Calculated properties

| formula | symmetry | case | functional | remark | E_form [eV] |
|---|---|---|---|---|---|
| Mg4Ag3Sn | R-3m | neutral Ag-on-Mg antisite (next to 7 Ag, 6 Mg and 1 Sn), 32-atom cell, from the pure elements | DFT (r2SCAN) | - | 0.41 |
| Sr-Mg-Au-Al compound SrMg2Au4Al | R-3m | neutral Al-on-Au antisite defect (13-fold site), 32-atom simulation cell, with respect to the elemental phases | DFT (r2SCAN) | - | 0.93 |
| Ca2IrCuN | P4/mmm | neutral Cu vacancy, 30-atom cell, from the pure elements | BEEF-vdW | doubtful: it includes the strain energy of another functional's geometry | 0.23 |
| ZrCoZn4 | Pmma | neutral Zn-on-Co antisite, 24-atom cell, from the pure elements | PET-OMat-S (machine-learned potential) | - | 0.32 |
| Mo-Cr-Ir compound Mo2CrIr5 | Amm2 | neutral Cr-on-Mo antisite defect (next to 2 Cr, 8 Ir and 2 Mo), 32-atom simulation cell, with respect to the elemental phases | r2SCAN+rVV10 | doubtful: it includes the strain energy of another functional's geometry | 0.58 |
| Sr-Cu compound SrCu | Pnma | neutral vacant Cu site (site 2 of 2), Cu-rich limit, 32-atom supercell | BEEF-vdW | doubtful: it includes the strain energy of another functional's geometry | 0.44 |
| ThCr2Si2-type SrCo2Si2 | I4/mmm | neutral Si-on-Co antisite defect, 25-atom simulation cell, with respect to the elemental phases | optB86b-vdW | doubtful: it includes the strain energy of another functional's geometry | 1.40 |
| dialuminum trisulfide (Al2S3) | I41md | neutral vacant S site (2-fold site), S-rich limit, 40-atom supercell | hybrid DFT (HSE06) | - | 3.36 |